Calculated properties

| Compound | System | Method | Remark | Transition level above valence band of Al0.25Ga0.75N (+2/+1) [eV] |
|---|---|---|---|---|
| Al vacancy near the interface of SiO₂ on polar Al₀.₂₅Ga₀.₇₅N surfaces | d = 1.4 Å from interface 2 into Al₀.₂₅Ga₀.₇₅N, (0001̄) N-face of Al₀.₂₅Ga₀.₇₅N abutting SiO₂, NN: 4 N | TASK | one site in one model; the defect moves or rebonds away from this site; includes a wider rearrangement of the stack; not converged with the cell's size; the same calculation in HSE06 missed its lab check | 1.02 |